Calculated properties

Formula  Symmetry  Case  Theory  Remark  Result
amorphous InGaZnO4 of low density (4.75 g/cm³)  -  O atom (bonded to 1 In and 2 Zn; 3.27 Å from the defect) at an O vacancy holding one H (charge +1; as H on metal; the missing O was bonded to 2 In and 1 Ga; nearest metals Ga at 1.9 Å, In at 2.4 Å, In at 2.9 Å, Zn at 3.3 Å and Zn at 4.0 Å)  DFT-r2SCAN  not checked against measurements; a learned potential made the glass; without the cell's charged background, about 0.2 eV higher per unit of positive charge; with the core hole its sign may differ  initial-state O 1s binding-energy shift (relative to its element's mean in the defect-free film) 0.32 eV; initial-state O 1s binding-energy shift (relative to the same atom without the defect) 0.16 eV
vitreous Si2N2O  -  reaction Si-N + HBr → Si-Br + H-N of one molecule with one Si-N bond, single bond of length 1.72 Å chosen for a low saddle-point energy, nearest neighbours 1 O and 3 N for the attacked Si and 3 Si for the leaving N, angles to the bond at the latter 87° and 122°  transition-state theory on r2SCAN+rVV10  not checked against measurements; a learned potential made the glass; the highest of 2 saddles; the attacked bond doesn't fully break; no tunnelling or back reaction  log10 of the prefactor in s⁻¹ (including the zero-point term, 25 °C) 13.6; log10 of the rate constant in s⁻¹ (once the molecule is beside the bond, 400 °C) 11.5; log10 of the rate per bond in s⁻¹ (in equilibrium with the gas at 1 bar, 400 °C) -0.1; log10 of the prefactor in s⁻¹ (including the zero-point term, 400 °C) 13.0; log10 of the rate constant in s⁻¹ (once the molecule is beside the bond, 900 °C) 12.0; log10 of the rate per bond in s⁻¹ (in equilibrium with the gas at 1 bar, 900 °C) 2.1
Ru  P63/mmc  Ni on Ru's site  RPBE + defect scattering theory  -  residual resistivity in the dilute limit (averaged over directions) 2.85 μΩ cm per at.%
F-terminated β-Ga2O3(010) (11.6 F/nm²)  -  reaction Ga(OCH3)* + F* + CH3OH(g) → Ga(OCH3)2* + HF(g) at a top Ga atom (originally bonded to 3 F and 2 O), simulation cell with a 1.37 nm² cross-section parallel to the surface  r2SCAN+rVV10  not checked against measurements; the surface is metastable, as it has a lower form  reaction energy of the ligand's uptake -0.07 eV